Ba3SrPd4Te4 in C2 | optB88-vdW (remark: doubtful: it includes the strain energy of another functional's geometry) | ΔE_mix vs. I41md BaPdTe and I41md SrPdTe 4.984 meV atom⁻¹